Simulation summary

ordered Ga0.5Al0.5As0.25Sb0.75 (R3m); PBEsol; calculated band gap: 0.00 eV
Ag3 P1 Se4 (Pmn2_1); HSE06; lowest optical phonon frequency at Γ (imaginary shown as negative): 22.10 cm⁻¹
Ca2 Ga3 Ge1 (Cm); r²SCAN; crystallographic density Dx: 4.726 g cm⁻³; average nearest-neighbor distance: 2.775 angstrom; cell parameter a: 10.72 angstrom; unit-cell parameter b: 4.331 angstrom; lattice parameter c: 7.117 angstrom; β (conventional cell): 129.7 degrees
BaYAuTe3 (P21/m); LDA (remark: doubtful: it includes the strain energy of another functional's geometry); formation energy: -1.25 eV per atom
Al1 Mo5 Nb1 Pt1 (Pmm2); PBEsol; Debye temperature (elastic): 444.1 K
Ba1 O4 Y2 (Fd-3m), +2.25% biaxial strain in the (110) plane; r²SCAN; average volume per atom: 18.0 Å^3/atom
Al6 As4 P1 Sb1 (Pmm2); PET-OMAD-S (machine-learned potential) (remark: without LO-TO splitting); highest Γ-point phonon frequency: 420 cm⁻¹
Cd1 Sn1 (Pm-3m); r²SCAN+rVV10; average volume per atom: 24.7 Å^3/atom
Al1 Cu1 Y1 (C2/m); r²SCAN; average volume per atom: 19.3 Å^3/atom
Li1 Rb1 S1 (F-43m); PBEsol (remark: without LO-TO splitting); highest Γ-point phonon frequency: 191 cm⁻¹
YScAsTe (R3m); vdW-DF-C09; formation energy: -1.49 eV per atom
Ca1 Cl1 I1 (P3m1); HSE06; calculated lowest direct band-gap energy E_dir: 5.174 eV
Sr2IrBiO6 (P-1); SevenNet-l3i5 (machine-learned potential) (remark: not the ground state; without LO-TO splitting); highest Γ-point phonon frequency: 625 cm⁻¹
Na2H2SSe (Pm); PBEsol; average volume per atom: 17.7 Å^3/atom
Al4 As2 Bi3 Ga1 (I-4m2), on the lattice of GaAl4As2Sb3; HSE06; calculated band gap: 0.97 eV
Co1 In3 Ni2 (P4/mmm); LAK; total magnetic moment per atom: 0.27 μ_B/atom
Bi2 Ge1 In4 S1 (I-42m); PET-MAD-S 1.6 (machine-learned potential); second-order elastic constant C44: 26.91 GPa; Hill-averaged Poisson ratio: 0.308; aggregate compressional wave velocity VP: 3.264 km/s; S-wave velocity of the polycrystalline material: 1.720 km/s; Debye temperature (elastic): 179.1 K
Cu3 W1 (Pmm2); r²SCAN+D3(BJ)-ATM; formation energy: 0.36 eV per atom
Al1 H1 Na1 Sb1 (P6_3mc); LDA; calculated lowest direct band-gap energy E_dir: 2.072 eV
Ca1 Ni1 Ru1 Si2 (I-4m2); HSE06; calculated band gap: 0.00 eV
Hf4NiGe (I422); MACE-MPA-0 (machine-learned potential); arithmetic mean of the Voigt and Reuss shear moduli: 52.07 GPa; E_VRH: 138.6 GPa; second-order elastic constant C11: 203.2 GPa; second-order elastic constant C12: 112.6 GPa; second-order elastic constant C13: 100.0 GPa; second-order elastic constant C33: 195.7 GPa
Cr2 Mn1 S4 (P-1); HSE06 (remark: doubtful); conduction-band effective mass: 0.79 m_e
MgCeCo2P2 (P-3m1); PBEsol+SOC; average DOS within approximately ±0.2 eV of the Fermi level: 1.415 states/eV per atom
Mg1 O5 Zr2 (Cmcm); r²SCAN+D3(BJ)-ATM; formation energy: -3.53 eV per atom